Computed values

Task: estimate the DD-RSH-CAM result for interstitial Pt in Si2ON2 in Cmc21 (remark: a lower state may be missing; spin-orbit coupling matters here, and is left out; less sure for a partly filled d or f shell; the carriers may be the host's own; a charge may not be stable; the host's gap may be too wide; this method missed its lab check).
Answer: transition level above valence band (-2/-4) 7.64 eV and transition level below conduction band (-2/-4) 0.47 eV

Task: estimate the transition-state theory on r2SCAN+rVV10 result for the reaction O-H* + MoO2Br2 → O-MoO2Br* + HBr on Cu2O(100) with 5.6 bridging OH/nm² (model of native copper oxide) (at a gas pressure of 10 Pa, in a 1.43 nm² simulation cell) (remark: this method missed its lab check on sticking probabilities; an electron probably moves on adsorption; the path was followed in a higher electronic state).
Answer: Arrhenius activation energy of the reaction from the adsorbed state (250 °C) 0.74 eV, log10 of the prefactor of the reaction from the adsorbed state in s⁻¹ (250 °C) 13.0 and log10 of the rate constant of the reaction from the adsorbed state in s⁻¹ (250 °C) 5.8

Q: What does r2SCAN+rVV10 give for tetragonal ZrO2:Ge (P42/nmc, Ge at 9.38% of cations) (zero external stress, random alloy modelled by one Zr29Ge3O64 SQS) (remark: not checked against measurements)?
A: The shortest edge of the pseudocubic cell is 5.055 Å, the middle edge of the pseudocubic cell is 5.070 Å and the longest edge of the pseudocubic cell is 5.207 Å.

Q: What does r2SCAN with semicore states give for an O atom (bonded to 4 Zn at 1.98 to 2.20 Å) in amorphous In-Zn oxide (In:Zn = 1:3) (defect-free, quenched sample 1) (remark: such values missed their lab check; a learned potential made the glass)?
A: The quadrupole coupling C_Q of ¹⁷O is -2.23 MHz.

Q: What does GGA-PBEsol give for the In solute atom at the (111) surface of cubic copper (Cu) in Fm-3m (substitutional In on an edge Cu site of the {100}-microfaceted (A) step of unreconstructed (557), terrace width 12.4 Å, In spacing 7.6 Å along the step)?
A: The height above the unrelaxed step edge is 0.25 Å, the offset from the unrelaxed step edge towards the lower terrace is 0.12 Å and the shortest In-Cu distance is 2.60 Å.

Task: estimate the r2SCAN with HSE06 band edges result for Mn at the In position in bixbyite indium sesquioxide in Ia-3 (Wyckoff 24d, CN = 6 (O), d_avg = 2.19 Å, optimal growth conditions for incorporation, μ_Mn = μ_Mn(element) + (-2.98 eV), μ_In = μ_In(element) + (-2.22 eV)) (remark: a lower state may be missing; not checked against measurements).
Answer: formation energy with Fermi level at valence band top (charge +1) -1.65 eV, formation energy with Fermi level at valence band top (charge 0) 0.50 eV and formation energy with Fermi level in mid gap -0.35 eV

Q: What does harmonic transition-state theory on RPBE//rev-vdW-DF2 give for SiCl3CH3(a) → CH3(a) + SiCl3(a) at the Si-terminated CoSi2(111) surface (remark: a structure isn't fully relaxed)?
A: The log10 of the backward rate constant in s⁻¹ (300 °C, per site at unit coverages) is -4.1 and the log10 of the reaction probability per collision from the gas (300 °C) is -22.2.

Task: estimate the HSE06-D3(BJ)//r2SCAN+rVV10 result for the etch step (*Si)3SiCl + Cl(g) → (*Si)2SiCl2 + *Si• (Cl• breaking the Si-Si back bond) on mono-Cl-terminated Si(111), one Cl per top-layer Si (in-plane supercell area: 1.15 nm2) (remark: this method missed its lab check on barriers; its electronic state is in doubt; semilocal DFT tends to lower or remove radicals' barriers; the etchant has already bound at the start; the saddle covers only part of the step; the saddle may be that of another motion).
Answer: reverse barrier 0.35 eV

Q: What does LAK on r2SCAN geometries give for a Zn atom (bonded to 5 O; to 4 O without the defect; 3.55 Å from the defect) at an O vacancy (charge 0; the missing O was bonded to 4 Zn; nearest metals Zn at 1.7 Å, Zn at 1.9 Å, Zn at 2.1 Å, Zn at 2.8 Å and Zn at 2.9 Å) in amorphous In-Zn-O with In:Zn = 1:5 (remark: such values missed their lab check; a learned potential made the glass; it may ionize in a larger cell)?
A: The quadrupole coupling C_Q of ⁶⁷Zn is 17.5 MHz.

Q: What does DD-r2SCAN give for Si on N's site in beta-Si3N4 in P63/m (in its lowest form at each charge) (remark: not checked against measurements)?
A: The lowest principal value of the elastic dipole (positive if it expands the crystal) (charge -1, Fermi level at the valence band top) is 3.7 eV, the middle principal value of the elastic dipole (positive if it expands the crystal) (charge -1, Fermi level at the valence band top) is 24.2 eV and the highest principal value of the elastic dipole (positive if it expands the crystal) (charge -1, Fermi level at the valence band top) is 32.7 eV.

Q: What does r2SCAN ΔSCF give for an O atom (neighbours Ga at 1.91 Å (which has 4 O), Zn at 1.98 Å (4 O), Zn at 2.06 Å (4 O), In at 2.27 Å (5 O); 2.33 Å from the defect) at an O vacancy (charge +2; the missing O was bonded to 1 Ga and 2 Zn; nearest metals Zn at 2.2 Å, Ga at 2.3 Å, Zn at 2.5 Å, Zn at 3.1 Å and Ga at 3.7 Å) in low-density a-InGaZnO4 model with ρ = 5.53 g·cm⁻³ (remark: not checked against measurements; a learned potential made the glass; without the cell's charged background, about 0.2 eV higher per unit of positive charge)?
A: The core-level O 1s binding-energy shift (relative to its element's mean in the defect-free film) is 0.97 eV.

Task: estimate the r²SCAN result for a Ga self-interstitial in β-gallia (charge +3, on the Ga site with 6 O at 1.94 to 2.08 Å, atom: Ga with 4 O at 1.81 to 1.89 Å and 1 Ga at 2.58 Å, part of the defect).
Answer: Bader charge of Ga (ground state) 1.83 e

Q: What does r²SCAN give for La-doped antipolar orthorhombic Pbca Hf0.5Zr0.5O2 with 6.25% La on the cation sites and 1.56% charge-compensating O vacancies on the O sites (film constrained in plane to the (001) net of the polar phase, biaxially strained by -3%, own lowest-energy orientation, alloy modeled by one Hf15Zr15La2O63 SQS) (remark: not checked against measurements)?
A: The shortest edge of the pseudocubic cell is 4.925 Å, the middle edge of the pseudocubic cell is 5.139 Å and the longest edge of the pseudocubic cell is 5.329 Å.

Task: estimate the r2SCAN+rVV10 on rescaled rev-vdW-DF2 geometries result for Ti in place of one Si atom in the top plane of the Si-terminated IrSi(011) surface (axes b < a < c) (remark: the same calculation in rev-vdW-DF2 missed its lab check on pure metals; reference state: a whole plane shifted sideways, so it may depend on the slab's size).
Answer: segregation energy (from the like site 4.5 Å deep, negative if this site is favored) -0.08 eV

Task: estimate the optB88-vdW//rev-vdW-DF2 result for CH3CH2CH2C adsorbed on Al/Ni-terminated NiAl(110) (remark: the same calculation in rev-vdW-DF2 missed its lab check).
Answer: formation energy (against CH4(g) and H2(g)) 3.18 eV

Q: What does r2SCAN on r2SCAN+rVV10 geometries give for an N atom (bonded to 2 H and C, and to Mo of the surface) of intact adsorbed BuNH2 on uncovered (110) face of molybdenum (surface concentration Γ = 0.89 nm⁻²)?
A: The Bader charge of N (ground state) is -1.25 e, the Bader charge of N (with the core hole, counting its charge) is -1.34 e and the adsorbate's gain of Bader electrons with the core hole (which overstates the charge transfer) is 0.47.

Q: What does DFT-LDA give for monoclinic Hf0.5Zr0.5O2, space group P21/c, doped with scandium (6.25% of cation sites) and containing 1.56% compensating oxygen vacancies (film constrained in plane to the (001) net of the polar phase, biaxially strained by -2%, own lowest-energy orientation, alloy modeled by one Hf15Zr15Sc2O63 SQS) (remark: not checked against measurements)?
A: The mean static permittivity (at fixed strain) is 17.4, the static permittivity normal to the film (at fixed strain, with its long axis along the film's normal and its twofold axis in the film's plane) is 15.0, the mean optical permittivity is 5.13, the lowest principal static permittivity (at fixed strain) is 14.8, the middle principal static permittivity (at fixed strain) is 18.2 and the highest principal static permittivity (at fixed strain) is 19.1.

Task: estimate the r2SCAN+rVV10//rev-vdW-DF2 result for the decomposition of adsorbed Ti(N(CH3)2)(NH) to adsorbed Ti(NH) and N(CH3)2 species on the N/Ti-terminated (100) surface of TiN (remark: this method puts whole depositions too far uphill).
Answer: reaction energy (each species adsorbed separately) 1.69 eV

Q: What does PBEsol on r2SCAN geometries give for Ru_i in amorphous Ta2O5 (charge q = -1, E_F − E_VBM = E_g/2, mean of the per-cell minimum-energy sites) (remark: not checked against measurements; a learned potential made the glass; charge or spin leaves the guest in some cells; this method may prefer other sites)?
A: The solution energy (against bulk Ru) is 4.28 eV and the solution energy (against a free Ru atom) is -3.48 eV.

Q: What does PBE0-D3(BJ)/SMD//B3LYP-D4 with 12 explicit outer waters give for the aqueous equilibrium [Ce(H2PO4)(H2O)7]²⁺ + H2O ⇌ [Ce(HPO4)(H2O)8]⁺ + H⁺ (ligand, in any protonation state: phosphate) (remark: the same calculation in ωB97M-V/SMD missed its lab check; the method's mean absolute error on like measurements is 2.2 log units)?
A: The pKa at 25 °C is 3.3.

Task: estimate the r²SCAN result for Hf on Al's site in wurtzite AlN in P63mc (charge +1).
Answer: distance from Hf to N (the 3 nearest N) 2.02 Å, stretching force constant between Hf and N (the 3 nearest N) 16.5 eV/Å², distance from Hf to N (the 4th nearest N) 2.04 Å and stretching force constant between Hf and N (the 4th nearest N) 13.8 eV/Å²

Task: estimate the r2SCAN+rVV10 result for the reaction C4H11O3Si* + H* → C4H10 + H2O3Si* at a full inhibitor layer of butyltrihydroxysilane (bound by Si(nBu)(OH)3 + OH* → SiC4H11O3* + H2O; 3.6 per nm²) on amorphous Al2O3 surface with an OH density of 7.2 nm⁻² (1.11 nm² periodic slab model) (remark: one patch of a glass that a learned potential made; the slab has a lower form).
Answer: H-C distance at the transition state (a bond that the reaction forms) 1.38 Å, Si-C distance at the transition state (a bond that the reaction breaks) 2.11 Å, O-H distance at the transition state (a bond that the reaction breaks) 1.26 Å, lower bound on the transition state's imaginary frequency 1248 cm-1 and zero-point correction to the activation barrier -0.13 eV

Q: What does r²SCAN give for an O atom (bonded to 4 Zn; 3.05 Å from the defect) at an O vacancy (charge +2; the missing O was bonded to 4 Zn; nearest metals Zn at 2.1 Å, Zn at 2.3 Å, Zn at 2.3 Å, Zn at 2.4 Å and Zn at 2.9 Å) in amorphous Ga-Zn-O with Ga:Zn = 1:5 (remark: such values missed their lab check; a learned potential made the glass)?
A: The quadrupole coupling C_Q of ¹⁷O is 1.73 MHz and the field-gradient asymmetry η is 0.77.

Task: estimate the HSE06 on r2SCAN geometries result for an O atom (bonded to 3 In; 2.41 Å from the defect) at interstitial H (charge -1; as a hydroxyl; nearest metals In at 2.7 Å, In at 2.7 Å, In at 2.7 Å, In at 2.8 Å and In at 2.9 Å) in amorphous In-Ga-O with In:Ga = 3:1 (remark: such values missed their lab check; a learned potential made the glass; it may ionize in a larger cell; metals trap two of the electrons, and in HSE06 such forms are almost never as stable as charge +1).
Answer: quadrupole coupling C_Q of ¹⁷O 5.09 MHz